SevenNet-l3i5 (machine-learned potential) gives monoclinic MgZn2Cd2O5 (space group Cm, no. 8) an enthalpy of formation of -1.48 eV atom⁻¹.